DFT results

Q: What does r2SCAN give for Zr35Ti36CoAl36 (R-3m, rhombohedral)?
A: The ρ_calc is 4.96 g/cc, the energy above the lowest-energy combination of other phases is 50 meV/atom, the E_coh per atom is 5.00 eV per atom and the N(E_F) is 0.89 per eV per atom.

Task: estimate the r2SCAN result for TiP4O12 (Pbcn, orthorhombic) (NM calculation).
Answer: ρ_calc 2.77 g/cc and E_coh per atom 5.51 eV per atom

Q: What does r2SCAN give for YZrMn4Ge4 (P4/mmm)?
A: The ρ_calc is 6.66 g/cc, the energy above the lowest-energy combination of other phases is 58 meV/atom, the E_coh per atom is 4.31 eV per atom and the N(E_F) is 0.49 per eV per atom.

Task: estimate the vdW-DF3-opt2 result for Ge3As2Se6 (R-3m, rhombohedral).
Answer: ρ_calc 5.63 g/cc and energy above the lowest-energy combination of other phases 8 meV/atom

Task: estimate the r2SCAN result for Ba2As2Se5 (P21, monoclinic).
Answer: ρ_calc 5.02 g/cc, energy above the lowest-energy combination of other phases -41 meV/atom and E_coh per atom 3.71 eV per atom

Task: estimate the PBEsol result for GdAuZn2 (Cmcm, orthorhombic).
Answer: ρ_calc 10.85 g/cc, energy above the lowest-energy combination of other phases 7 meV/atom and N(E_F) 0.66 per eV per atom

Q: What does r2SCAN give for Fe4Ni (Fmmm, orthorhombic)?
A: The ρ_calc is 8.13 g/cc, the energy above the lowest-energy combination of other phases is 36 meV/atom, the E_coh per atom is 4.68 eV per atom and the N(E_F) is 0.77 per eV per atom.

Q: What does r2SCAN give for ScInSe2 (R-3m, rhombohedral)?
A: The ρ_calc is 5.17 g/cc, the energy above the lowest-energy combination of other phases is 39 meV/atom and the E_coh per atom is 4.23 eV per atom.

Task: estimate the r2SCAN+rVV10 result for LiAlSe2 (I-42d).
Answer: ρ_calc 3.48 g/cc, energy above the lowest-energy combination of other phases -94 meV/atom and E_coh per atom 3.94 eV per atom

Task: estimate the r2SCAN+rVV10 result for C6H12O8·H2O (C2/c).
Answer: ρ_calc 1.69 g/cc, energy above the lowest-energy combination of other phases 511 meV/atom and E_coh per atom 4.01 eV per atom

Q: What does r2SCAN give for Hf5Ag3N (P63/mcm, hexagonal) (NM calculation)?
A: The ρ_calc is 12.67 g/cc, the E_coh per atom is 5.40 eV per atom and the N(E_F) is 0.804 per eV per atom.

Q: What does r2SCAN+rVV10 give for Ta8Zn (I4/mmm, tetragonal)?
A: The ρ_calc is 15.97 g/cc, the E_coh per atom is 7.59 eV per atom and the N(E_F) is 0.88 per eV per atom.